First-principles data

Within DFT (r2SCAN), neutral V_O in cubic OsLaRa₂O₆ (Fm3̄m) (30-atom cell, μ_i = μ_i(pure element)) (remark: not the ground state) is found to have a formation energy of 5.23 eV.
Within HSE12s, the (010) face of orthorhombic Al₃Cu₂CoZrHf₂ (Amm2) (film thickness 22.3 Å) is found to have a computed band gap of 0.00 eV.
Ag_Pt in tetragonal Al₆PtSr (P4/mmm) (1-in-4 replacement) was studied in hybrid DFT (HSE06), where its density of states within about 0.4 eV of the Fermi level equals 0.239 states/eV per atom.
Within DFT (r2SCAN), Li_Mg (14-fold site) in tetragonal Zn₄YMg₈ (I4/mmm) (1-in-32 replacement) is found to have a lattice constant a of 9.730 Å, a lattice constant c of 5.404 Å, a mean distance from the doped site to its 14 nearest neighbours of 3.133 Å and a change in volume per atom of -0.308 %.
monoclinic Se₈Te₃O (C2) was studied in M06-2X, where its computed band gap equals 3.32 eV.
MoW3Cr2Pd2N2 (Fmmm) was studied in DFT (r2SCAN), where its density of states within about 0.4 eV of the Fermi level equals 0.856 states/eV per atom and its energy of mixing from Mo2CrPdN and W2CrPdN in the P4/mmm structure equals 14.73 meV/atom.
Within DFT (PBEsol), Au_Co in CsCl-type cobalt monosilicide (Pm3̄m) (1-in-16 replacement) is found to have a density of states within about 0.4 eV of the Fermi level of 0.729 states/eV per atom, a spin polarisation near the Fermi level of -26.46 %, a net spin moment of the cell of 5.713 μB and a largest spin moment on one atom of 0.539 μB.
Within WC, La_Ca in tetragonal Cu₂CaSr₂ (P4/mbm) (1-in-6 replacement) (remark: doubtful: it includes the strain energy of another functional's geometry) is found to have a substitution energy of 0.39 eV.
Within r²SCAN+SOC, Sc_Hf in cubic Ag₃HfS₄ (P4̄3m) (1-in-4 replacement) (remark: doubtful: it includes the strain energy of another functional's geometry) is found to have a substitution energy of 1.14 eV.
Pd2Ni3PtSi4 (Amm2) was studied in DFT (r2SCAN), where its formation energy equals -0.49 eV/atom.
Within DFT (PBEsol), Ga_Au in tetragonal AuCoSr₂N (P4/mmm) (1-in-6 replacement) is found to have a substitution energy of 0.98 eV.
Within r²SCAN+SOC, tetragonal Ag₅ZrMg₄ (P4/mmm) is found to have a density of states within about 0.2 eV of the Fermi level of 0.449 states/eV per atom.
Neutral Auᵢ in trigonal In₂Ag₇Au₃ (P3m1) (48-atom cell, μ_i = μ_i(pure element)) was studied in hybrid DFT (HSE06) (remark: doubtful: it includes the strain energy of another functional's geometry), where its formation energy equals 1.92 eV.
The (100) face of orthorhombic Pb₂SrF₆ (Immm) (film thickness 8.3 Å) was studied in DFT (LDA), where its computed smallest direct gap equals 4.556 eV.
Within DFT (r2SCAN), the (10-10) surface of Sc3As2S (P-3m1) (13.1 Å film) is found to have a density of states within about 0.2 eV of the Fermi level of 0.583 states/eV per atom.
Within hybrid DFT (HSE06), the (100) face of monoclinic Zn₅Ir₂La₅ (C2/m) (film thickness 5.7 Å) (remark: doubtful: it includes the strain energy of another functional's geometry) is found to have a surface energy of 0.89 J/m2.
The (110) face of monoclinic ZnCsBr₃ (C2/m) (film thickness 7.7 Å) was studied in HSE12s, where its ionization potential equals 7.42 eV.
Cd_Ag in tetragonal InAgBa₄ (P4/mmm) (1-in-4 replacement) was studied in r²SCAN+SOC, where its density of states within about 0.4 eV of the Fermi level equals 0.971 states/eV per atom.
Within LAK, neutral V_B in rhombohedral NbBSe (R3̄m) (24-atom host supercell) is found to have a density of states within about 0.4 eV of the Fermi level of 0.270 states/eV per atom.
Fe_Ni (site 1 of 2) in G-phase Al₁₆Ni₇Ti₆ (1-in-7 replacement) was studied in OFR2, where its density of states within about 0.4 eV of the Fermi level equals 0.483 states/eV per atom.
Within DFT (r2SCAN), Sn substituting for Mg (site 1 of 2) in Ba5SrMg4 (P4/mmm) (1 in 16) (remark: doubtful) is found to have a lattice constant c of 23.84 Å.
A (101) film of CoCaSb₂ (~8 Å thick, indexed on the ordered crystal's axes, outermost Sb replaced by Sn) was studied in DFT (PBEsol), where its density of states within about 0.2 eV of the Fermi level equals 0.614 states/eV per atom.
WRu4Al3 (I4/mmm) was studied in MACE-MPA-0 (machine-learned potential) (remark: without LO-TO splitting), where its highest zone-center phonon equals 330 cm-1.
Within DFT (r2SCAN), Ta_V in tetragonal V₂MgO₄ (I4₁/amd) (1-in-8 replacement) (remark: doubtful: the reference from which the result counts may be unsound) is found to have a substitution energy of -0.56 eV.